Calculated properties

With hybrid DFT (HSE06), we obtain for an O vacancy near the interface of amorphous ZrO2 on amorphous SiO2 (1.4 Å into the amorphous SiO2 from interface 2, at a site bonded to 2 Si + 1 Zr) (remark: one site in one model) a total spin magnetization in charge state -1 of 1 μ_B, a smallest Si-Zr spacing across the vacancy for defect charge -1 of 2.79 angstrom and a max. Hirshfeld spin per atom (Zr, q = -1) of 0.71 μ_B.